Computed values

## Mg2HgO3 (C2/m)
MACE-MPA-0+D3(BJ) (machine-learned potential) results
volume: 11.2 Å³/atom

## rhombohedral Pb$_2$NaLiCl$_6$ (#146)
PET-OMat-S+D3(BJ) (machine-learned potential) results
formation energy: -1.68 eV/atom

## tetragonal Ni$_4$Y$_2$Ge$_3$Si (#115)
r2SCAN meta-GGA results
lattice constant a: 4.011 Å
lattice constant c: 9.610 Å

## SrLaZn2Si2, (11-20) film, about 8 Å thick (on the ordered crystal's own axes), with Ce for the outermost La
r2SCAN meta-GGA results
remark: doubtful: the cells may be in different spin or electronic states, so their differences needn't come from the stated change
work function: 3.48 eV

## tetragonal Nb$_2$LaRb$_2$O$_7$Cl (#123), N-for-O substitution (N$_{O}$) (6-fold site), 14.3% N
PBEsol+SOC results
remark: doubtful: differences from other cells or methods may come from unequal k-meshes, smearings or other settings
largest spin moment on one atom: 0.550 μB

## orthorhombic SiCl$_2$ (#62), neutral Si antisite on the Cl site (Si$_{Cl}$) (site 1 of 2), 24-atom cell
HSE06+D3(BJ) results
computed widest gap near the Fermi level: 0.890 eV
computed gap between filled and empty levels: 0.795 eV
net spin moment of the cell: 1 μB
largest spin moment on one atom: 0.361 μB

## tetragonal Pd$_4$Sr$_2$PAs$_3$ (#115), Ge-for-As substitution (Ge$_{As}$) (5-fold site), 1 in 12
r²SCAN+SOC results
density of states within about 0.4 eV of the Fermi level: 0.469 states/eV per atom

## trigonal Li$_2$TeCl$_6$ (#162)
r²SCAN+D3(BJ) results
hole mass (harmonic mean over directions): 1.606 m_e

## Pb2Sn2HgS5 (Cm)
HSE06 hybrid DFT results
formation energy: -0.41 eV/atom

## trigonal BiNb$_2$K$_3$O$_9$ (#164), neutral missing Nb atom (v$_{Nb}$), 30-atom cell, from the pure elements
SCAN+rVV10 results
remark: doubtful: it includes the strain energy of another functional's geometry
formation energy: 17.46 eV

## NaAlP2Se6, neutral Na vacancy in a sheet, 40-atom cell, from the pure elements
r2SCAN meta-GGA results
formation energy: 3.50 eV

## cubic PuSe (#221)
r2SCAN meta-GGA results
density of states within about 0.4 eV of the Fermi level: 0.792 states/eV per atom
spin polarisation near the Fermi level: 98.12 %
largest spin moment on one atom: 5.403 μB